SevenNet-0 (machine-learned potential) predicts that MgZnGe₂O₆ (R3) has a lowest optical phonon at the zone centre (negative if imaginary) of 120.7 cm⁻¹. GFN1-xTB (tight binding) gives In5B2N7 (R3m) a lowest optical phonon at the zone centre (negative if imaginary) of -289.6 cm⁻¹. SevenNet-0 (machine-learned potential) predicts that a two-dimensional crystal of SnSe₂ has a lowest optical phonon at the zone centre (negative if imaginary) of 107.4 cm⁻¹. PET-OMat-S (machine-learned potential) gives Hg₂ZnTe₃ (C2) a lowest optical phonon at the zone centre (negative if imaginary) of 23.74 cm⁻¹. GGA-PBEsol predicts that cubic Cs₃Sb (+2.4% [110] uniaxial strain, lateral dimensions fixed) has a lowest optical phonon at the zone centre (negative if imaginary) of 32.96 cm⁻¹. rVV10 gives SnBiBr (P3m1) a lowest optical phonon at the zone centre (negative if imaginary) of 45.76 cm⁻¹. PBE+D4 predicts that 2H ε-GaSe has a lowest optical phonon at the zone centre (negative if imaginary) of 90.03 cm⁻¹. revPBE predicts that L10 NiPt (P4/mmm) has a lowest optical phonon at the zone centre (negative if imaginary) of 168.5 cm⁻¹. PET-OMat-S+D3(BJ) (machine-learned potential) predicts that ordered AlSe₀.₅S₀.₅ (Cm) has a lowest optical phonon at the zone centre (negative if imaginary) of 62.83 cm⁻¹. PET-OMat-S (machine-learned potential) predicts that SnF₂ (P4₁2₁2) (-0.8% [100] uniaxial strain) has a lowest optical phonon at the zone centre (negative if imaginary) of 34.72 cm⁻¹. GFN1-xTB (tight binding) gives HfTiV₂N₄ (P2/m) (remark: doubtful: it relaxed to a cell whose proportions differ from the given one's by over 8%) a lowest optical phonon at the zone centre (negative if imaginary) of 103.8 cm⁻¹. GGA-PBE predicts that ordered Ge₀.₇₅Si₀.₂₅ (P4̄m2) (+4.5% [100]/[001] shear strain) has a lowest optical phonon at the zone centre (negative if imaginary) of 84.63 cm⁻¹.